DFT results

cubic-phase TaN (100) surface, bare before adsorption, with 1.3 × 10¹⁴ Cl atoms/cm² adsorbed, 0.77 nm² cell | r²SCAN+rVV10 (remark: the starting surface has a lower form) | work function 4.13 eV | change in work function from the unmodified surface 1.01 eV